Calculated properties

r2SCAN+rVV10 gives Ag2SnTe2S (space group Cmc21) an E_f of -0.16 eV atom⁻¹.
r2SCAN+rVV10 and r2SCAN predicts that orthorhombic SnBr2 (space group Pnma) has a vibrational frequency with the highest IR intensity of 50 cm^-1, an IR intensity of the most intense mode of 244 km/mol, an IR intensity summed over all modes of 571 km/mol and a largest ω_LO among the polar modes of 185 cm^-1.